Q: What does DFT (PBEsol) give for ordered Mg0.8Zn0.2O in I4/m (+2% biaxial strain in the (001) plane, other dimensions held) (remark: doubtful)?
A: The hole effective mass (harmonic mean over directions) is 2.401 m₀.

Q: What does DFT (r2SCAN) give for ordered Sn1.5Ge0.5SiN4 in Pm (at 2 GPa) (remark: doubtful)?
A: The hole effective mass (harmonic mean over directions) is 1.602 m₀.

Task: estimate the DFT (PBEsol) result for KY2CuS4 (potassium yttrium copper sulfide) in Cmcm (+0.5% biaxial strain in the (001) plane).
Answer: hole effective mass (harmonic mean over directions) 0.640 m₀, strain energy per atom 0.401 meV atom⁻¹ and mean in-plane normal stress in the tension-positive convention 0.583 GPa

Task: estimate the r²SCAN+D3(BJ)-ATM result for ordered Hf0.2Zr0.8O2 in R-3m (at 5 GPa).
Answer: hole effective mass (harmonic mean over directions) 0.716 m₀

Task: estimate the LDA (VWN) result for GaBN2 in R3m.
Answer: hole effective mass (harmonic mean over directions) 0.583 m₀

Q: What does DFT (r2SCAN) give for beta-quartz O2Si (+2.4% biaxial strain in the (10-10) plane, other dimensions held) (remark: doubtful)?
A: The hole effective mass (harmonic mean over directions) is 2.749 m₀ and the strain energy per atom is 15.16 meV atom⁻¹.

Task: estimate the rSCAN result for ScAlTa2O8 (scandium aluminum tantalum oxide) in P2.
Answer: hole effective mass (harmonic mean over directions) 1.905 m₀

Task: estimate the RPBE result for LuAlS3 (lutetium aluminum sulfide) in C2/m.
Answer: hole effective mass (harmonic mean over directions) 0.565 m₀

Task: estimate the DFT (PBE) result for Ba2ZrPbO6 (barium zirconium lead oxide) in Fm-3m (-1.5% biaxial strain in the (111) plane).
Answer: hole effective mass (harmonic mean over directions) 1.252 m₀

Q: What does DFT (LDA) give for ordered Ga0.2Al0.8P in Imm2?
A: The hole effective mass (harmonic mean over directions) is 0.313 m₀, the arithmetic mean of the Voigt and Reuss shear moduli is 50.58 GPa and the polycrystalline Young's modulus (Hill) is 127.6 GPa.

Task: estimate the DFT (LDA) result for ordered Zr0.5Ti0.5O2 in Pmn21 (+2% biaxial strain in the (001) plane) (remark: doubtful).
Answer: hole effective mass (harmonic mean over directions) 2.463 m₀

Q: What does DFT (PBE) give for InAu7O4 (indium gold oxide) in C2/m (remark: doubtful)?
A: The hole effective mass (harmonic mean over directions) is 1.028 m₀.

Q: What does AM05 give for Ag3AsO3 in R3c (+1% biaxial strain in the (0001) plane)?
A: The hole effective mass (harmonic mean over directions) is 1.147 m₀.

Task: estimate the DFT (LDA) result for ScGaAlN3 (scandium gallium aluminum nitride) in Imm2.
Answer: hole effective mass (harmonic mean over directions) 0.518 m₀

Q: What does DFT (PBEsol) give for ordered Na0.5Li0.5NbO3 in R3 (+1% biaxial strain in the (0001) plane)?
A: The hole effective mass (harmonic mean over directions) is 2.738 m₀, the strain energy per atom is 1.184 meV atom⁻¹ and the mean in-plane normal stress in the tension-positive convention is 1.975 GPa.

Q: What does optB88-vdW give for Mg2CdO3 (magnesium cadmium oxide) in Immm (+1.5% biaxial strain in the (001) plane)?
A: The hole effective mass (harmonic mean over directions) is 1.264 m₀, the strain energy per atom is 4.505 meV atom⁻¹ and the mean in-plane normal stress in the tension-positive convention is 4.260 GPa.